{"formula": "HfSSe", "sg": "P3m1", "xc": "r2SCAN+D3(BJ)", "cell length a [angstrom]": 3.683, "cell length c [angstrom]": 24.13, "calculated density [g cm⁻³]": 6.785, "mean NN distance [angstrom]": 2.588, "smallest first-neighbour distance of selenium [angstrom]": 2.648, "d_max from Se to its first coordination shell [angstrom]": 2.662}
{"formula": "MnZn3SeTe3", "sg": "Amm2", "xc": "GGA-PBEsol", "cell length a [angstrom]": 4.256, "unit-cell parameter b [angstrom]": 8.411, "cell length c [angstrom]": 11.99, "calculated density [g cm⁻³]": 5.516, "mean NN distance [angstrom]": 2.542, "smallest first-neighbour distance of tellurium [angstrom]": 2.596}
{"formula": "Pb2GeS3", "sg": "P-3m1, no. 164", "case": "+2.4% biaxial strain in the (0001) plane", "xc": "GGA-PBEsol", "cell length a [angstrom]": 4.122, "cell length c [angstrom]": 9.731, "calculated density [g cm⁻³]": 6.764, "mean NN distance [angstrom]": 2.852, "smallest first-neighbour distance of germanium [angstrom]": 2.762, "d_max from Ge to its first coordination shell [angstrom]": 2.762}
{"formula": "Ru9Rh", "sg": "P-6m2, no. 187", "case": "+1.2% biaxial strain in the (0001) plane", "xc": "r²SCAN", "cell length a [angstrom]": 2.739, "cell length c [angstrom]": 21.24, "calculated density [g cm⁻³]": 12.18, "mean NN distance [angstrom]": 2.637, "smallest first-neighbour distance of ruthenium [angstrom]": 2.618, "d_max from Ru to its first coordination shell [angstrom]": 2.739}
{"formula": "V2WMoS8", "sg": "Pmm2, no. 25", "xc": "PBE+D3(BJ)", "cell length a [angstrom]": 3.144, "unit-cell parameter b [angstrom]": 11.79, "cell length c [angstrom]": 5.451, "calculated density [g cm⁻³]": 5.243, "mean NN distance [angstrom]": 2.354, "smallest first-neighbour distance of molybdenum [angstrom]": 2.385}
{"formula": "Si5C3Ge2", "sg": "I-4m2, no. 119", "case": "-0.8% biaxial strain in the (001) plane", "xc": "GGA-PBEsol", "cell length a [angstrom]": 3.287, "cell length c [angstrom]": 25.28, "calculated density [g cm⁻³]": 3.912, "mean NN distance [angstrom]": 2.007, "smallest first-neighbour distance of germanium [angstrom]": 2.321, "d_max from Ge to its first coordination shell [angstrom]": 2.323}
{"formula": "Ga3AlP2As2", "sg": "Amm2", "case": "+2.4% uniaxial strain along [010]", "xc": "GGA-PBE", "cell length a [angstrom]": 3.974, "unit-cell parameter b [angstrom]": 8.140, "cell length c [angstrom]": 11.13, "calculated density [g cm⁻³]": 4.132, "mean NN distance [angstrom]": 2.425, "smallest first-neighbour distance of aluminum [angstrom]": 2.398}
{"formula": "MoZn7", "sg": "Fm-3m, no. 225", "xc": "GGA-PBEsol", "cell length a [angstrom]": 7.658, "calculated density [g cm⁻³]": 8.187, "mean NN distance [angstrom]": 2.708}
{"formula": "YAlO3", "sg": "R-3c, no. 167", "xc": "GGA-PBE", "cell length a [angstrom]": 5.305, "cell length c [angstrom]": 12.75, "calculated density [g cm⁻³]": 5.254, "mean NN distance [angstrom]": 1.975, "smallest first-neighbour distance of yttrium [angstrom]": 2.246, "d_max from Y to its first coordination shell [angstrom]": 2.246, "lab value": "YAlO3 (perovskite, Pnma): density = 5.37 g/cm³ (single crystal)"}
{"formula": "c-BN", "case": "+1.5% uniaxial strain along [111]", "xc": "GGA-PBEsol", "cell length a [angstrom]": 3.620, "calculated density [g cm⁻³]": 3.475, "mean NN distance [angstrom]": 1.562, "smallest first-neighbour distance of boron [angstrom]": 1.562, "d_max from B to its first coordination shell [angstrom]": 1.583, "mean strain normal to the load axis [%]": -0.109, "lab value": "BN (zinc blende, F-43m): a = 3.615 Å (high-pressure form); unstrained BN (cubic, zincblende, F-43m): density = 3.48 g/cm³ (theoretical density)"}
{"formula": "SnGe3", "sg": "P-4m2", "case": "+2% uniaxial strain along [110]", "xc": "GGA-PBEsol", "cell length a [angstrom]": 4.193, "cell length c [angstrom]": 5.877, "calculated density [g cm⁻³]": 5.411, "mean NN distance [angstrom]": 2.532, "smallest first-neighbour distance of tin [angstrom]": 2.621, "d_max from Sn to its first coordination shell [angstrom]": 2.621}
{"formula": "K2NiF4-type Sr2MoO4", "xc": "GGA-PBEsol", "cell length a [angstrom]": 3.879, "cell length c [angstrom]": 12.84, "calculated density [g cm⁻³]": 5.760, "mean NN distance [angstrom]": 2.119, "smallest first-neighbour distance of oxygen [angstrom]": 1.940, "d_max from O to its first coordination shell [angstrom]": 2.099, "lab value": "a = 3.92, c = 12.84 Å (K2MgF4 type)"}